Relaxed structures from a DFT study of interstitial O near the interface of SiO2 on the polar faces of Al0.25Ga0.75N

They can include metastable forms and reference structures, such as a clean host or a free molecule. Learned potentials proposed many of the starting structures, and made any amorphous part.

A periodic cell (Al20Ga59H6N75O74Si33), relaxed in r2SCAN:
267
Lattice="11.4786 0 0 -0.4415 11.4701 0 0.8757 -0.6175 24.9292" pbc="T T T"
N 2.289 8.864 0.333
N 3.355 5.602 0.471
N 8.485 7.167 0.481
N 0.127 6.424 0.569
N 4.616 11.042 0.587
N 9.405 4.15 0.651
N 6.226 4.873 0.703
Ga 1.95 6.979 0.744
N 5.391 7.91 0.663
N 1.865 0.387 0.847
N 1.031 3.384 0.837
N 10.751 9.549 0.84
N 7.777 10.306 0.838
N 10.368 1.118 0.929
N 7.224 1.889 0.864
N 4.128 2.664 0.952
Ga 8.017 5.388 1.228
Ga 10.293 7.693 1.206
Ga 4.077 9.277 1.208
Ga 6.786 0.071 1.349
Ga 3.733 0.824 1.31
Ga 11.16 4.703 1.308
Al 4.981 6.143 1.338
Ga 7.197 8.497 1.299
Al 1.045 10.044 1.282
Ga 9.012 2.387 1.396
Ga 2.792 3.976 1.388
Al 9.477 10.84 1.438
Al 0.589 1.645 1.452
Ga 5.904 3.156 1.485
O 2.472 6.668 2.489
N 8.037 5.436 3.224
N 10.245 7.718 3.193
N 7.137 8.482 3.249
N 4.079 9.212 3.226
N 1.094 9.995 3.2
N 6.771 0.079 3.299
N 3.721 0.842 3.285
N 0.622 1.652 3.316
N 8.974 2.398 3.341
N 2.814 3.989 3.341
N 11.167 4.697 3.262
N 5.032 6.193 3.269
N 9.44 10.787 3.311
N 5.912 3.196 3.402
N 1.852 7.088 3.759
Ga 1.94 0.345 3.882
Ga 10.323 1.12 3.929
Ga 4.121 2.648 3.938
Ga 1.038 3.447 3.938
Ga 9.389 4.199 3.916
Al 6.328 4.964 3.918
Al 3.282 5.732 3.928
Ga 8.487 7.217 3.881
Al 5.407 7.967 3.865
Ga 10.775 9.492 3.865
Ga 7.655 10.265 3.917
Ga 4.574 11.015 3.921
Ga 7.208 1.867 3.963
Ga 0.041 6.462 3.963
Al 2.377 8.863 3.994
N 1.935 0.346 5.829
N 6.341 4.964 5.818
N 8.519 7.245 5.842
N 5.408 8.021 5.784
N 10.776 9.509 5.817
N 10.322 1.111 5.865
N 7.196 1.834 5.901
N 4.121 2.639 5.883
N 0.999 3.452 5.876
N 9.449 4.209 5.868
N 3.271 5.725 5.851
N 0.151 6.448 5.918
N 2.407 8.785 5.895
N 7.623 10.305 5.875
N 4.605 11.006 5.89
Al 1.942 6.973 6.406
Al 6.77 0.086 6.488
Ga 3.703 0.837 6.484
Ga 0.617 1.632 6.477
Ga 8.983 2.396 6.459
Ga 5.902 3.182 6.49
Ga 2.792 3.947 6.471
Al 11.181 4.687 6.482
Ga 8.089 5.458 6.519
Ga 5.028 6.234 6.521
Ga 10.287 7.751 6.492
Ga 7.172 8.502 6.499
Al 4.156 9.261 6.486
Ga 1.042 10.051 6.497
Ga 9.431 10.78 6.452
N 1.937 6.957 8.324
N 6.767 0.106 8.386
N 3.677 0.882 8.442
N 0.654 1.578 8.423
N 8.983 2.384 8.38
N 5.871 3.224 8.448
N 2.815 3.909 8.408
N 11.188 4.659 8.361
N 10.276 7.776 8.432
N 4.192 9.232 8.393
N 9.443 10.768 8.391
N 8.045 5.442 8.476
N 5.074 6.244 8.517
N 7.14 8.479 8.469
N 1.064 10.1 8.453
Ga 0.126 6.463 8.945
Ga 2.385 8.755 8.92
Ga 10.315 1.102 8.983
Ga 7.215 1.907 9.03
Al 4.124 2.672 8.953
Ga 9.421 4.162 9.035
Ga 3.281 5.682 9.035
Ga 7.664 10.28 9.01
Ga 4.569 11.044 9.042
Al 1.962 0.373 9.064
Ga 1.039 3.387 9.054
Al 6.33 4.947 9.144
Ga 8.518 7.238 9.12
Ga 10.777 9.54 9.099
Al 5.433 8.005 9.168
N 4.095 2.724 10.79
N 10.309 1.118 10.889
N 9.44 4.101 10.946
N 0.161 6.488 10.873
N 2.368 8.684 10.861
N 7.702 10.288 10.929
N 1.998 0.391 11.013
N 7.264 1.913 10.982
N 1.002 3.307 10.999
N 3.212 5.719 11.027
N 4.541 11.024 11.031
N 6.326 4.928 11.107
N 8.542 7.24 11.06
N 10.833 9.578 11.096
Al 1.883 6.951 11.192
N 5.353 8.077 11.159
Ga 6.803 0.112 11.531
Ga 3.811 1 11.519
Ga 11.207 4.673 11.53
Al 0.558 1.54 11.576
Al 9.028 2.366 11.57
Ga 5.83 3.08 11.587
Ga 1.187 10.049 11.583
Ga 9.44 10.832 11.551
Ga 2.759 3.891 11.666
Ga 8.168 5.406 11.677
Ga 7.227 8.538 11.7
Al 3.951 9.333 11.663
Ga 4.983 6.211 11.808
Ga 10.339 7.736 11.754
O 5.089 1.982 13.043
O 2.682 9.752 13.11
O 11.724 0.958 13.195
H 2.812 3.784 13.185
O 6.959 -0.064 13.302
O 9.315 2.129 13.264
O 11.403 5.143 13.269
H 10.546 7.849 13.268
O 8.706 5.264 13.393
O 7.541 8.912 13.467
O 5 6.031 13.636
O 9.102 11.035 13.755
Si 10.306 1.082 13.975
Si 7.517 10.407 14.05
Si 10.099 5.242 14.198
O 3.297 7.706 14.622
Si 5.225 2.283 14.65
Si 3.017 9.287 14.68
O 6.404 3.423 14.775
O 4.401 10.064 14.907
Si 4.157 6.364 14.969
O 3.752 2.726 15.154
O 10.168 4.002 15.229
O 10.116 6.553 15.188
O 3.01 5.241 15.26
O 10.639 1.461 15.51
O 5.638 1.031 15.571
O 6.934 10.474 15.571
O 1.171 3.241 15.686
Si 2.705 3.754 15.829
O 1.89 9.551 15.81
O 7.771 5.59 15.905
Si 5.39 10.927 15.852
Si 11.084 2.958 16.018
Si 7.14 4.076 16.076
O 5.065 6.595 16.335
Si 8.963 6.671 16.297
O 8.637 8.266 16.524
O 10.916 9.66 16.631
O 8.15 3.009 16.754
Si 0.964 9.402 17.148
O 5.937 4.277 17.151
Si 9.474 9.397 17.348
O 4.896 10.58 17.342
O 2.989 3.78 17.4
O 10.645 3.075 17.585
O 8.619 10.751 17.631
Si 5.603 5.776 17.666
O 9.483 6.189 17.757
O 1.069 7.945 17.901
Si 9.09 2.974 18.087
O 1.426 10.556 18.211
O 6.931 6.288 18.498
Si 3.141 4.622 18.748
O 4.395 5.653 18.724
O 9.887 8.915 18.845
Si 5.382 -0.424 18.888
O 8.919 1.595 18.89
Si 8.441 5.787 18.934
Si 8.484 0.051 18.962
O 1.834 5.554 18.959
O 4.485 0.917 19.092
O 8.594 4.174 19.075
O 6.906 -0.022 19.155
Si 1.389 7.078 19.26
Si 1.677 -0.347 19.732
O 3.403 3.456 19.825
O 4.469 9.756 19.769
O 2.089 1.205 19.929
O 2.616 7.835 19.988
Si 3.577 1.869 20.063
Si 9.96 9.847 20.182
O 11.186 10.89 20.167
O 8.917 6.505 20.299
O 11.595 6.89 20.272
O 8.651 10.774 20.27
Si 3.278 9.139 20.678
O 2.152 10.296 20.771
Si 10.206 7.133 21.058
O 10.072 8.726 21.322
O 4.313 1.867 21.497
O 5.803 -0.258 22.073
O 3.648 8.708 22.206
Si 5.232 1.142 22.586
O 10.139 6.461 22.571
O 5.433 4.203 22.931
O 6.165 8.639 23.147
O 11.48 4.196 23.188
O 2.768 4.741 23.154
O 1.564 7.309 23.178
O 8.779 4.083 23.34
O 6.401 1.925 23.403
O 10.16 1.875 23.377
O 7.419 6.255 23.383
O 4.712 6.585 23.432
O 1.538 0.917 23.509
Ga 1.15 5.538 23.513
O 8.749 8.328 23.549
Si 2.66 8.435 23.472
Ga 6.019 10.372 23.524
O 8.206 -0.564 23.568
Si 4.265 5.016 23.617
O 1.927 9.892 23.589
O 10.343 10.338 23.617
O 4.118 0.622 23.721
Ga 7.011 3.711 23.674
Si 8.969 6.745 23.671
Si 10.197 3.429 23.759
Si 6.155 7.227 23.804
Ga 11.275 0.583 23.879
Si 2.692 -0.053 24.017
Si 8.866 9.852 23.996
H 1.923 2.733 24.741
H 11.57 9.039 24.749
H 8.066 1.243 24.768
H 5.118 2.077 24.868

A periodic cell (Al20Ga59H6N75O74Si33), relaxed in r2SCAN:
267
Lattice="11.4786 0 0 -0.4415 11.4701 0 0.8757 -0.6175 24.9292" pbc="T T T"
N 5.455 8.055 0.42
N 2.291 8.833 0.418
N 8.48 7.163 0.467
N 4.627 11.053 0.526
N 6.258 4.856 0.634
N 3.267 5.709 0.568
N 9.392 4.151 0.665
N 0.165 6.435 0.676
N 1.036 3.392 0.833
N 10.753 9.556 0.839
N 7.796 10.331 0.826
N 1.88 0.409 0.858
N 10.378 1.129 0.922
N 7.222 1.9 0.855
N 4.135 2.695 0.93
Al 5.046 6.225 0.876
Ga 8.015 5.398 1.24
Ga 1.934 7.019 1.232
Ga 10.291 7.701 1.215
Ga 4.109 9.288 1.166
Ga 6.787 0.075 1.321
Ga 3.753 0.839 1.281
Ga 11.149 4.693 1.319
Ga 7.2 8.52 1.27
Al 1.052 10.057 1.279
Ga 9.011 2.385 1.398
Ga 2.797 3.99 1.385
Al 9.489 10.851 1.436
Al 0.598 1.653 1.453
Ga 5.908 3.176 1.479
O 5.176 6.814 2.491
N 8.019 5.435 3.235
N 1.988 6.993 3.235
N 10.273 7.709 3.199
N 7.177 8.501 3.242
N 4.109 9.243 3.202
N 1.106 9.97 3.193
N 6.777 0.075 3.28
N 3.73 0.855 3.263
N 0.628 1.631 3.314
N 8.979 2.398 3.344
N 2.793 3.984 3.331
N 11.169 4.684 3.27
N 9.454 10.793 3.306
N 5.922 3.179 3.396
N 4.98 6.087 3.763
Ga 1.958 0.318 3.867
Ga 10.329 1.116 3.929
Ga 4.123 2.652 3.933
Ga 1.023 3.418 3.935
Ga 9.398 4.203 3.92
Ga 0.161 6.477 3.864
Ga 8.505 7.22 3.883
Al 5.436 8.013 3.878
Al 2.398 8.75 3.87
Ga 10.785 9.492 3.857
Ga 7.671 10.271 3.909
Ga 4.573 11.021 3.907
Ga 7.216 1.845 3.958
Al 6.384 4.882 4.022
Al 3.169 5.697 3.998
N 1.943 0.333 5.816
N 0.188 6.446 5.845
N 8.523 7.238 5.844
N 5.43 8.058 5.813
N 2.412 8.727 5.807
N 10.779 9.505 5.807
N 10.323 1.107 5.864
N 7.197 1.825 5.9
N 4.117 2.645 5.88
N 0.997 3.433 5.871
N 9.45 4.208 5.87
N 6.352 4.93 5.894
N 3.201 5.731 5.881
N 7.633 10.309 5.872
N 4.602 11.011 5.881
Al 1.919 6.983 6.449
Ga 1.063 10.023 6.45
Ga 9.437 10.776 6.448
Al 6.771 0.078 6.485
Ga 3.703 0.836 6.477
Ga 0.62 1.613 6.471
Ga 8.984 2.391 6.458
Ga 5.9 3.154 6.523
Ga 2.776 3.933 6.487
Al 11.19 4.69 6.454
Ga 8.101 5.458 6.546
Ga 5.019 6.253 6.493
Ga 10.303 7.737 6.456
Ga 7.186 8.51 6.509
Al 4.145 9.261 6.464
N 11.19 4.662 8.341
N 1.927 6.962 8.346
N 6.767 0.1 8.385
N 3.676 0.881 8.437
N 0.655 1.572 8.417
N 8.982 2.38 8.38
N 2.813 3.904 8.416
N 10.282 7.766 8.408
N 4.179 9.232 8.379
N 1.072 10.091 8.42
N 9.445 10.762 8.388
N 5.867 3.21 8.47
N 8.049 5.44 8.493
N 5.066 6.242 8.504
N 7.145 8.477 8.476
Ga 2.384 8.761 8.93
Ga 10.315 1.097 8.978
Ga 7.217 1.898 9.039
Al 4.119 2.664 8.964
Ga 9.426 4.157 9.033
Ga 3.281 5.679 9.035
Ga 0.117 6.458 8.953
Ga 7.666 10.278 9.012
Ga 4.567 11.041 9.036
Al 1.961 0.364 9.051
Ga 1.033 3.383 9.051
Al 6.325 4.945 9.14
Ga 8.524 7.239 9.121
Ga 10.785 9.532 9.077
Al 5.428 8.004 9.155
N 4.089 2.72 10.799
N 10.307 1.114 10.884
N 9.441 4.096 10.944
N 0.156 6.482 10.877
N 2.365 8.683 10.865
N 7.7 10.287 10.932
N 1.996 0.384 11.004
N 7.264 1.909 10.988
N 0.996 3.302 10.996
N 3.208 5.716 11.026
N 4.54 11.02 11.028
N 6.322 4.926 11.105
N 8.544 7.241 11.062
N 10.834 9.573 11.081
Al 1.88 6.947 11.188
N 5.349 8.076 11.152
Ga 6.801 0.108 11.536
Ga 3.808 0.993 11.521
Ga 11.204 4.667 11.534
Ga 9.441 10.826 11.541
Al 0.556 1.532 11.571
Al 9.029 2.362 11.57
Ga 5.827 3.077 11.589
Ga 1.184 10.047 11.586
Ga 2.753 3.888 11.667
Ga 8.167 5.402 11.671
Ga 7.224 8.536 11.699
Al 3.95 9.332 11.663
Ga 4.98 6.211 11.805
Ga 10.339 7.737 11.755
O 5.084 1.971 13.044
O 2.676 9.757 13.11
O 11.72 0.937 13.187
H 2.797 3.784 13.186
O 6.954 -0.066 13.307
O 9.321 2.123 13.262
O 11.402 5.136 13.272
H 10.553 7.858 13.268
O 8.704 5.254 13.387
O 7.528 8.908 13.469
O 4.994 6.039 13.633
O 9.094 11.027 13.762
Si 10.306 1.07 13.973
Si 7.508 10.403 14.057
Si 10.094 5.235 14.197
O 3.282 7.707 14.62
Si 5.217 2.276 14.651
Si 3.009 9.29 14.681
O 6.393 3.419 14.77
O 4.396 10.062 14.908
Si 4.146 6.366 14.964
O 3.742 2.722 15.148
O 10.161 3.998 15.231
O 3.002 5.239 15.248
O 10.109 6.551 15.18
O 10.641 1.455 15.506
O 5.628 1.027 15.579
O 6.921 10.469 15.577
O 1.163 3.239 15.687
Si 2.698 3.753 15.822
O 1.887 9.56 15.814
O 7.762 5.593 15.896
Si 5.377 10.923 15.863
Si 11.077 2.952 16.018
Si 7.13 4.078 16.067
O 5.05 6.596 16.333
Si 8.956 6.672 16.289
O 8.639 8.269 16.515
O 10.918 9.665 16.638
O 8.14 3.01 16.744
O 5.929 4.28 17.143
Si 0.966 9.407 17.155
Si 9.472 9.399 17.346
O 2.99 3.785 17.39
O 4.871 10.573 17.35
O 10.632 3.064 17.584
O 8.614 10.752 17.627
Si 5.594 5.777 17.662
O 9.475 6.187 17.747
O 1.078 7.948 17.9
Si 9.074 2.971 18.081
O 1.431 10.552 18.227
O 6.924 6.29 18.491
Si 3.134 4.623 18.741
O 4.391 5.651 18.725
O 9.876 8.913 18.843
Si 5.364 -0.442 18.902
O 8.887 1.593 18.884
O 1.828 5.555 18.949
Si 8.434 5.787 18.926
Si 8.469 0.044 18.957
O 4.478 0.907 19.112
O 8.582 4.173 19.068
O 6.893 -0.05 19.152
Si 1.386 7.078 19.26
Si 1.672 -0.354 19.749
O 3.388 3.453 19.813
O 4.441 9.742 19.785
O 2.08 1.198 19.944
O 2.603 7.826 20.013
Si 3.565 1.87 20.067
Si 9.948 9.846 20.18
O 11.175 10.888 20.166
O 8.91 6.503 20.291
O 11.581 6.893 20.252
O 8.642 10.776 20.266
Si 3.258 9.128 20.713
O 2.133 10.288 20.802
Si 10.2 7.133 21.047
O 10.057 8.725 21.318
O 4.298 1.899 21.504
O 5.774 -0.251 22.022
O 3.613 8.691 22.245
Si 5.226 1.145 22.563
O 10.145 6.467 22.558
O 6.201 8.666 22.814
O 5.373 4.183 23.157
O 2.742 4.76 23.154
O 1.516 7.331 23.229
O 6.439 1.908 23.328
O 8.799 4.086 23.304
O 11.496 4.25 23.273
O 7.431 6.262 23.268
O 10.194 1.897 23.371
O 4.733 6.612 23.4
Ga 6.036 10.346 23.431
O 8.21 -0.571 23.546
O 1.556 0.902 23.495
Si 2.656 8.399 23.539
Ga 7.046 3.658 23.63
Ga 1.182 5.576 23.639
Si 8.972 6.742 23.647
Si 6.195 7.316 23.596
O 8.74 8.33 23.56
O 10.352 10.348 23.594
O 4.134 0.628 23.72
Si 4.191 5.088 23.683
O 1.956 9.875 23.664
Si 10.212 3.446 23.772
Ga 11.291 0.588 23.872
Si 2.71 -0.052 24.029
Si 8.882 9.86 23.986
H 1.922 2.741 24.736
H 11.573 9.037 24.748
H 8.07 1.253 24.759
H 5.112 2.118 24.846

A periodic cell (Al20Ga59H6N75O74Si33), relaxed in r2SCAN:
267
Lattice="11.4786 0 0 -0.4415 11.4701 0 0.8757 -0.6175 24.9292" pbc="T T T"
N 2.265 8.808 0.375
N 8.495 7.144 0.47
N 5.445 7.868 0.612
N 4.617 11.04 0.573
N 9.403 4.128 0.67
N 6.252 4.856 0.721
N 3.286 5.708 0.706
N 0.151 6.424 0.687
N 1.031 3.371 0.843
N 10.746 9.542 0.836
N 7.778 10.3 0.835
N 1.884 0.391 0.854
N 10.377 1.105 0.926
N 7.226 1.873 0.862
N 4.133 2.691 0.932
Ga 4.088 9.237 1.04
Ga 8.034 5.378 1.241
Ga 10.288 7.689 1.225
Ga 6.784 0.056 1.341
Ga 3.744 0.844 1.296
Ga 11.151 4.678 1.33
Al 5.024 6.129 1.347
Ga 1.905 7.014 1.266
Ga 7.215 8.483 1.279
Al 1.047 10.042 1.266
Ga 9.018 2.368 1.396
Ga 2.779 3.966 1.415
Al 9.479 10.831 1.437
Al 0.596 1.632 1.457
Ga 5.913 3.144 1.492
N 4.104 8.746 2.922
N 8.044 5.432 3.235
N 10.274 7.707 3.206
N 7.177 8.462 3.236
N 1.097 9.971 3.18
N 6.807 0.106 3.298
N 3.707 0.968 3.273
N 0.633 1.626 3.321
N 9.002 2.4 3.34
N 2.781 4.021 3.347
N 11.163 4.668 3.276
N 5.027 6.115 3.253
N 1.913 6.975 3.258
N 9.435 10.781 3.31
N 5.925 3.179 3.408
Al 5.489 7.854 3.828
Ga 1.969 0.315 3.878
Ga 10.336 1.107 3.932
Ga 4.102 2.739 3.947
Ga 1.024 3.424 3.945
Ga 9.402 4.202 3.924
Al 6.341 4.935 3.919
Al 3.248 5.757 3.897
Ga 0.144 6.453 3.881
Ga 8.528 7.206 3.888
Al 2.338 8.719 3.895
Ga 10.78 9.49 3.855
O 3.837 9.789 3.949
Ga 7.655 10.254 3.926
Ga 7.263 1.897 3.975
Ga 5.095 -0.044 4.085
N 5.41 8.03 5.732
N 1.95 0.339 5.828
N 6.329 4.978 5.816
N 3.227 5.767 5.806
N 8.519 7.25 5.844
N 2.355 8.705 5.842
N 10.768 9.514 5.806
N 10.322 1.112 5.868
N 7.21 1.859 5.912
N 4.113 2.684 5.891
N 0.994 3.444 5.88
N 9.443 4.218 5.873
N 0.17 6.441 5.859
N 7.615 10.32 5.882
N 4.626 11.133 5.995
Al 1.91 6.973 6.441
Al 4.126 9.299 6.355
Al 6.801 0.124 6.546
Ga 3.676 0.897 6.537
Ga 0.62 1.621 6.476
Ga 8.997 2.408 6.471
Ga 5.902 3.199 6.502
Ga 2.775 3.979 6.465
Al 11.18 4.695 6.463
Ga 8.082 5.468 6.52
Ga 5.004 6.258 6.494
Ga 10.301 7.745 6.461
Ga 7.165 8.512 6.49
Ga 1.05 10.028 6.462
Ga 9.433 10.78 6.453
N 11.186 4.672 8.348
N 1.927 6.959 8.342
N 4.185 9.25 8.319
N 6.786 0.126 8.426
N 0.652 1.585 8.422
N 8.985 2.394 8.389
N 2.811 3.929 8.401
N 10.278 7.778 8.411
N 1.068 10.107 8.428
N 9.446 10.773 8.391
N 3.665 0.912 8.476
N 5.869 3.237 8.456
N 8.04 5.451 8.474
N 5.062 6.258 8.492
N 7.135 8.49 8.457
Ga 2.395 8.772 8.895
Ga 10.314 1.108 8.986
Al 4.119 2.697 8.967
Ga 1.034 3.397 9.049
Ga 9.421 4.175 9.032
Ga 3.279 5.694 9.039
Ga 0.115 6.469 8.952
Ga 7.672 10.285 9.019
Ga 4.566 11.05 9.018
Al 1.953 0.378 9.069
Ga 7.218 1.929 9.052
Al 6.323 4.965 9.139
Ga 8.516 7.249 9.107
Al 5.417 8.027 9.132
Ga 10.785 9.543 9.084
N 4.09 2.747 10.8
N 2.372 8.701 10.838
N 10.305 1.126 10.892
N 9.438 4.112 10.942
N 0.155 6.499 10.877
N 7.703 10.296 10.934
N 1.992 0.398 11.015
N 7.261 1.93 10.997
N 0.997 3.316 10.995
N 3.208 5.733 11.025
N 8.539 7.251 11.049
N 4.537 11.032 11.016
N 6.319 4.944 11.102
N 5.346 8.09 11.136
N 10.834 9.584 11.085
Al 1.881 6.969 11.171
Ga 6.798 0.12 11.527
Ga 3.809 1.011 11.51
Ga 11.204 4.682 11.531
Al 0.554 1.548 11.579
Al 9.027 2.378 11.575
Ga 5.824 3.096 11.598
Ga 1.187 10.055 11.578
Ga 9.442 10.837 11.552
Ga 2.75 3.907 11.671
Ga 8.165 5.417 11.669
Ga 7.22 8.545 11.69
Al 3.948 9.345 11.652
Ga 4.977 6.229 11.801
Ga 10.332 7.748 11.752
O 5.077 1.974 13.04
O 2.675 9.745 13.103
O 11.716 0.959 13.196
H 2.793 3.806 13.19
O 6.947 -0.064 13.299
O 9.312 2.135 13.267
O 11.395 5.14 13.272
H 10.528 7.862 13.266
O 8.697 5.261 13.386
O 7.526 8.912 13.462
O 4.987 6.048 13.63
O 9.091 11.037 13.751
Si 10.298 1.083 13.975
Si 7.504 10.407 14.047
Si 10.088 5.239 14.196
Si 5.208 2.271 14.649
O 3.27 7.701 14.631
Si 3.004 9.285 14.679
O 6.383 3.417 14.77
O 4.392 10.056 14.904
Si 4.141 6.364 14.966
O 3.731 2.712 15.145
O 10.155 4.002 15.232
O 10.101 6.553 15.182
O 3.003 5.231 15.254
O 10.628 1.458 15.511
O 5.62 1.022 15.575
O 6.922 10.471 15.568
O 1.155 3.241 15.69
Si 2.692 3.746 15.825
O 1.882 9.562 15.811
O 7.754 5.588 15.894
Si 5.376 10.917 15.856
Si 11.069 2.956 16.021
Si 7.123 4.074 16.067
O 5.046 6.593 16.334
Si 8.948 6.668 16.291
O 8.631 8.265 16.521
O 10.912 9.66 16.636
O 8.133 3.006 16.743
O 5.921 4.274 17.143
Si 0.96 9.398 17.152
Si 9.468 9.394 17.348
O 4.883 10.56 17.346
O 2.986 3.767 17.393
O 10.623 3.067 17.587
O 8.609 10.746 17.63
Si 5.584 5.771 17.663
O 9.465 6.178 17.748
O 1.068 7.932 17.886
Si 9.065 2.967 18.082
O 1.425 10.536 18.232
O 6.914 6.285 18.491
Si 3.128 4.606 18.745
O 4.381 5.639 18.725
O 9.879 8.911 18.845
Si 5.366 -0.458 18.898
O 8.882 1.588 18.883
O 1.819 5.536 18.948
Si 8.423 5.781 18.926
Si 8.468 0.038 18.961
O 4.476 0.89 19.099
O 8.569 4.168 19.069
O 6.892 -0.061 19.163
Si 1.376 7.062 19.248
Si 1.678 -0.371 19.756
O 3.389 3.436 19.817
O 4.447 9.725 19.782
O 2.093 1.179 19.96
O 2.6 7.812 19.988
Si 3.579 1.853 20.069
O 11.571 6.886 20.242
Si 9.951 9.838 20.184
O 11.182 10.875 20.182
O 8.898 6.5 20.288
O 8.648 10.773 20.269
Si 3.262 9.102 20.701
O 2.141 10.265 20.802
Si 10.193 7.121 21.044
O 10.051 8.713 21.321
O 4.342 1.876 21.49
O 5.782 -0.285 22.055
O 3.621 8.643 22.226
O 10.13 6.443 22.549
Si 5.253 1.133 22.574
O 6.145 8.608 23.136
O 1.506 7.3 23.192
O 6.47 1.89 23.342
O 5.333 4.108 23.26
O 11.485 4.242 23.268
O 2.746 4.695 23.326
O 7.43 6.216 23.317
O 10.199 1.878 23.375
O 8.787 4.066 23.355
O 1.554 0.88 23.496
O 4.711 6.553 23.473
Si 2.645 8.37 23.512
Ga 6.03 10.351 23.487
O 7.771 10.879 23.547
O 8.737 8.301 23.564
O 1.968 9.861 23.639
O 10.346 10.322 23.611
O 4.138 0.626 23.72
Ga 7.028 3.672 23.708
Ga 1.177 5.558 23.659
Si 8.974 6.713 23.654
Si 10.213 3.427 23.781
Si 4.201 5.046 23.832
Si 6.177 7.182 23.771
Ga 11.291 0.565 23.874
Si 2.718 -0.069 24.02
Si 8.872 9.83 23.99
H 1.931 2.737 24.747
H 11.557 9.019 24.745
H 8.067 1.232 24.765
H 5.099 2.135 24.849
